Simulation summary

## Cs₂LiYI₆ (space group Fm3̄m)
DSH results
calculated largest E_g near the Fermi energy: 5.278 eV
calculated electronic gap between occupied and empty levels: 5.278 eV

## YAuAgIn (space group F-43m)
PET-OMAD-S (machine-learned potential) results
min. optical phonon freq. at Γ (imag. as negative): 78.30 cm^-1

## Co₂Ni₂InSb(112̄0) slab (space group P6̄m2), film thickness 4.2 Å
DFT (PBEsol) results
remark: not the ground state
work function: 4.39 eV

## CaHfGeO₅ (space group C2/c), N substituting for O (site 1 of 3), 1 out of 20
DFT (r2SCAN) results
calculated largest E_g near the Fermi energy: 1.838 eV
calculated electronic gap between occupied and empty levels: 1.838 eV

## Ba₃Sr₂Pt, slab cut parallel to the (100) plane, thickness t ≈ 9 Å (ordered-cell indices), La substitution at the outermost Ba sites
hybrid DFT (HSE06) results
calculated bandgap energy: 0.00 eV

## MgIr4 (space group I4/m)
DFT (r2SCAN) results
unit-cell parameter a: 6.107 Å
lattice parameter c: 3.864 Å
density: 18.28 g/cm³
mean NN distance: 2.666 Å
minimum interatomic distance: 2.657 Å

## Ga₃AlN₄ (space group R3m), C substituting for N (site 4 of 4), 1 out of 16
hybrid DFT (HSE06) results
remark: doubtful: it includes the strain energy of another functional's geometry
substitution energy E_sub: 4.82 eV

## Sc₄VRu₅ (space group P4/mmm), neutral Sc-on-Ru antisite defect (site 2 of 3), simulation box of 40 atoms
DFT (r2SCAN) results
largest displacement of a host atom: 0.117 Å

## Hf₂GaC (space group P6₃/mmc), Zn substituting for Ga, 1 out of 8
DFT (r2SCAN) results
substitution energy E_sub: 0.95 eV

## Pd3Au3Ag (space group P63/m), neutral Au-on-Pd antisite, 28-atom cell
DFT (r2SCAN) results
average nearest-neighbor outward relaxation at the defect site: 0.015 Å
largest displacement of a host atom: 0.040 Å

## GeO2 (space group Pnma), (100) surface, 7.2 Å film
DFT (r2SCAN) results
surface energy: 1.29 J/m^2

## ScNiAlO₄ (space group Imma), neutral Al vacancy, simulation box of 28 atoms
DD-r2SCANH results
remark: not the ground state; doubtful: the k-mesh, or the interpolation on it, may be too coarse
calculated electronic gap between occupied and empty levels: 0.528 eV

## Li₂CuO₂ (lithium cuprate) (space group C2/m), Mg substituting for Li, 1 out of 12
PBE0 results
calculated electronic gap between occupied and empty levels: 0.000 eV
net spin magnetic moment per cell: 5 μ_B
maximum spin magnetic moment on a single atom: 0.653 μ_B

## MoP2 (space group Cmc21), Sb substituting for P (4-fold site), 1 in 24
r2SCAN+D3(BJ)+SOC results
average DOS within approximately ±0.4 eV of the Fermi level: 0.170 states/eV per atom

## ZrSnS₂Te₂ (space group Pm)
r2SCAN+D3(BJ) results
atomic volume: 28.1 A^3/atom

## RhNi3Se8 (space group P-3m1)
PBEsol+DMFT results
calculated bandgap energy: 0.00 eV

## Sr2CuSi2O7 (space group P-421m)
r2SCAN+D4 results
atomic volume: 13.8 A^3/atom

## Sr3Sc2Cu2O5Se2 (space group I4/mmm), neutral Sc vacancy, 28-atom cell
TM results
remark: doubtful: the moment doesn't fit the electron count, so bands are partly filled on this k-mesh
net spin magnetic moment per cell: 0.835 μ_B
maximum spin magnetic moment on a single atom: 0.314 μ_B

## Ag₇Sn (space group Fm3̄m), neutral Sn vacancy, simulation box of 32 atoms
r2SCAN+rVV10+SOC results
average DOS within approximately ±0.4 eV of the Fermi level: 0.277 states/eV per atom

## TlCdAsBr₆ (space group P312)
DFT (PBEsol) results
Debye temperature from elastic constants: 118.7 K

## Hf₃TiSe₈ (space group P2/m), 2D slab, 2-layer stack
HSE06+D3 results
ionization potential: 5.89 eV

## MoFe₂Pt₃(110) slab (space group P4/mmm), film thickness 3.8 Å
HSEsol results
calculated bandgap energy: 0.00 eV

## KLuO₂ (space group P6₃/mmc), neutral Lu vacancy, simulation box of 32 atoms
DFT (PBEsol) results
remark: doubtful: the moment doesn't fit the electron count, so bands are partly filled on this k-mesh
net spin magnetic moment per cell: 2.893 μ_B
maximum spin magnetic moment on a single atom: 0.408 μ_B

## LaRhGe (space group P63/mmc), (11-20) surface, 6.4 Å film
hybrid DFT (HSE06) results
work function: 3.39 eV

## FeSi-type ruthenium monosilicide, Re substituting for Si, 1 out of 16
hybrid DFT (HSE06) results
calculated electronic gap between occupied and empty levels: 0.000 eV

## CaMgO6 (space group C2)
MACE-MPA-0+D3(BJ) (machine-learned potential) results
atomic volume: 11.0 A^3/atom

## Sr2Pd4InAs3 (space group C222), Pt substituting for Pd (site 1 of 3), 1 in 12
DFT (r2SCAN) results
substitution energy E_sub: 0.09 eV

## Rh₃Sn₄ (space group R3̄m)
r2SCAN+rVV10 results
atomic volume: 19.8 A^3/atom

## IrNi₃Se₈, 2D slab
DFT (PBEsol) results
work function: 5.25 eV

## Nb₃WVC₅ (space group R3m), neutral Nb vacancy (site 2 of 3), relative to the pure elements, supercell of 40 atoms
PET-MAD-S 1.6 (machine-learned potential) results
formation enthalpy: 4.20 eV

## Zn₂TaN₃(100) slab (space group Cmc2₁), film thickness 9.7 Å
DFT (PBEsol) results
surface energy: 1.06 J/m^2

## Ti3Sn (space group Cmcm), (110) surface, 10.0 Å film
hybrid DFT (HSE06) results
average DOS within approximately ±0.2 eV of the Fermi level: 0.620 states/eV per atom